First-principles data

crystal & case & theory & remark & energy of the initial state relative to the neutral dangling bond alone, H2 in the gas and a hole at the valence edge of 4H-SiC [eV] \\
\hline
a Si dangling bond (backed by two C and one N) near the interface of nitrided SiO2 on 4H-SiC(11-20) & 0.6 Å into the 4H-SiC from interface 2, total charge +1, reaction: Si-H + H on an anion → bare Si + H2 & HISS & one path at one site in one model; the reactants have a lower arrangement; the same calculation in HSE06 missed its lab check & -2.21 \\
near-interface C dangling bond with three Si back-bonds at Al2O3/4H-SiC(0001) & 0.9 Å into the 4H-SiC from interface 2, the C face, (000-1), of 4H-SiC against Al2O3, total charge +1, reaction: among the atoms of C-H + H in a bond of the channel, a step that breaks C-Si, C-H and Al-H and forms C-H and C-Al & HSE & one path at one site in one model; the reactants have a lower arrangement; this method missed its lab check & -2.65 \\